Within LDA, wurtzite-type GaN with lutetium substituted on 8.33% of the cation sites (single-domain (0001) epitaxial film, 0% biaxial strain, alloy modeled by one Ga<sub>44</sub>Lu<sub>4</sub>N<sub>48</sub> SQS) (remark: not checked against measurements) is found to have a piezoelectric coefficient e<sub>33</sub> of 1.05 C m⁻², a piezoelectric coefficient e<sub>31</sub> of -0.50 C m⁻², a piezoelectric coefficient e<sub>15</sub> of -0.31 C m⁻² and an e31,f piezoelectric coefficient of a substrate-clamped film of -0.84 C m⁻².
polar orthorhombic HfO<sub>2</sub> (space group 29) with cation-site Mg at 3.12% and compensating O vacancies on 1.56% of the O sublattice ((001)-oriented film, ε = -2% (biaxial), one Hf<sub>31</sub>MgO<sub>63</sub> special quasirandom structure, monodomain, x1 along the long cell axis, x3 along P referenced to fluorite) was studied in r²SCAN+rVV10 (remark: not checked against measurements), where its piezoelectric coefficient e<sub>33</sub> equals -0.64 C m⁻², its piezoelectric coefficient e<sub>31</sub> equals -0.70 C m⁻², its piezoelectric coefficient e<sub>32</sub> equals -1.43 C m⁻², its piezoelectric coefficient e<sub>15</sub> equals -0.02 C m⁻² and its piezoelectric coefficient e<sub>24</sub> equals 0.76 C m⁻².
Within r2SCAN, polar orthorhombic (Pca21) ZrO2 with La on 6.25% of the cation sites and compensating vacancies on 1.56% of the O sites ((001) film at -3% biaxial strain, one quasi-random Zr30La2O63 cell, single domain, axis 1 the long one and 3 along the polarization as counted from fluorite) (remark: not checked against measurements; functionals disagree widely) is found to have a piezoelectric coefficient e<sub>33</sub> of -0.23 C m⁻².
wurtzite-type Al<sub>0.83</sub>Sc<sub>0.17</sub>N with gadolinium substituted on 4.17% of the cation sites (fully relaxed, single Al<sub>38</sub>Sc<sub>8</sub>Gd<sub>2</sub>N<sub>48</sub> SQS, single domain) was studied in r²SCAN+rVV10 (remark: not checked against measurements), where its piezoelectric coefficient e<sub>33</sub> equals 1.91 C m⁻², its piezoelectric coefficient e<sub>31</sub> equals -0.67 C m⁻², its piezoelectric coefficient e<sub>15</sub> equals -0.33 C m⁻² and its e31,f piezoelectric coefficient of a substrate-clamped film equals -1.53 C m⁻².
Si-doped polar orthorhombic (Pca2_1) ZrO<sub>2</sub> with Si on 3.12% of the cation sites and uncompensated vacancies on 3.12% of the O sites (at zero stress, single quasirandom Zr<sub>31</sub>SiO<sub>62</sub> supercell without domain walls, tensor axes: 1 long axis, 3 along P (P = 0 in fluorite)) was studied in LDA (remark: not checked against measurements), where its piezoelectric coefficient e<sub>33</sub> equals -2.18 C m⁻², its piezoelectric coefficient e<sub>31</sub> equals -0.96 C m⁻², its piezoelectric coefficient e<sub>32</sub> equals -1.45 C m⁻², its piezoelectric coefficient e<sub>15</sub> equals -0.12 C m⁻² and its piezoelectric coefficient e<sub>24</sub> equals 0.84 C m⁻².
Within LDA, polar orthorhombic Hf<sub>0.5</sub>Zr<sub>0.5</sub>O<sub>2</sub> (S.G. 29, Pca21), 1.56% O site vacancies, uncompensated ((111)-oriented film, ε = 0% (biaxial), one Hf<sub>16</sub>Zr<sub>16</sub>O<sub>63</sub> special quasirandom structure, monodomain, x1 along the long cell axis, x3 along P referenced to fluorite) (remark: not checked against measurements) is found to have a piezoelectric coefficient e<sub>33</sub> of -1.79 C m⁻², a piezoelectric coefficient e<sub>31</sub> of -1.17 C m⁻², a piezoelectric coefficient e<sub>32</sub> of -1.50 C m⁻², a piezoelectric coefficient e<sub>15</sub> of -0.15 C m⁻² and a piezoelectric coefficient e<sub>24</sub> of 0.74 C m⁻².
Within LDA, AlN (wurtzite), Ca content 16.7% and Hf content 16.7% of cation sites (single-domain (0001) epitaxial film, 0% biaxial strain, alloy modeled by one Al<sub>32</sub>Ca<sub>8</sub>Hf<sub>8</sub>N<sub>48</sub> SQS) (remark: not checked against measurements) is found to have a piezoelectric coefficient e<sub>33</sub> of 2.00 C m⁻², a piezoelectric coefficient e<sub>31</sub> of -0.75 C m⁻², a piezoelectric coefficient e<sub>15</sub> of -0.35 C m⁻² and an e31,f piezoelectric coefficient of a substrate-clamped film of -1.91 C m⁻².
Within r2SCAN, polar orthorhombic HfO<sub>2</sub> (space group 29) with cation-site Ca at 3.12% and compensating O vacancies on 1.56% of the O sublattice ((001)-oriented film, ε = -3% (biaxial), one Hf<sub>31</sub>CaO<sub>63</sub> special quasirandom structure, monodomain, x1 along the long cell axis, x3 along P referenced to fluorite) (remark: not checked against measurements; functionals disagree widely) is found to have a piezoelectric coefficient e<sub>33</sub> of -0.27 C m⁻².